Simulation summary

SnO2 (P42/mnm) doped on the O site at an atomic ratio I/(I+O) of 2.08% (1.1×10²¹ cm⁻³), periodic array of neutral dopants, at the undoped r2SCAN lattice, site symmetry m | r2SCAN (remark: the same calculation in HSE06 missed its lab check; another form is close in energy, and other methods may prefer it) | change in optical m* on switching on spin-orbit coupling for the pristine host in the rigid-band approximation (RBA) at the same n-type carrier density 0.0 %